First-principles data

With r2SCAN, we obtain for FeRuPtGa [F-43m] a net magnetization of 1.12 μB/atom.
Calculations on CaZrFe4Si4 [P4/mmm] with r2SCAN yield a net magnetization of 0.98 μB/atom.
Calculations on V2Co3Pt3 [Pmmm] with r2SCAN yield a net magnetization of 0.10 μB/atom.
Calculations on Cu2ZnMnTe4 [I-42m] with r²SCAN+rVV10 yield a net magnetization of 0.39 μB/atom.
With r2SCAN, we obtain for TaMoCo4 [P-3m1] a net magnetization of 1.20 μB/atom.
With r2SCAN, we obtain for CeRhIrGe2 [P4/nmm] a net magnetization of 0.00 μB/atom.
With r2SCAN, we obtain for La3AuSi3 [Imm2] a net magnetization of 0.00 μB/atom.
With r2SCAN, we obtain for Ag3Cu4F12 [I4/mmm] a net magnetization of 0.00 μB/atom.
With r2SCAN, we obtain for V2WZn [P4/mmm] a net magnetization of 0.00 μB/atom.
Calculations on ZrNb2Ru3 [P4/mmm] with r2SCAN yield a net magnetization of 0.14 μB/atom.
Calculations on Ba2Ir3O8 [C2/m] with r2SCAN yield a net magnetization of 0.00 μB/atom.
Calculations on Sr3Ca2Mg4 [P-3m1] with r2SCAN yield a net magnetization of 0.06 μB/atom.
Calculations on Cu2HgMnS4 [I-42m] with r2SCAN yield a net magnetization of 0.38 μB/atom.
With r2SCAN, we obtain for Ti2Nb3Pd [P-1] a net magnetization of 0.02 μB/atom.
With r2SCAN, we obtain for Ta3Te4 [C2/m] a net magnetization of 0.00 μB/atom.
With r2SCAN, we obtain for Y7Sc [Fm-3m] a net magnetization of 0.00 μB/atom.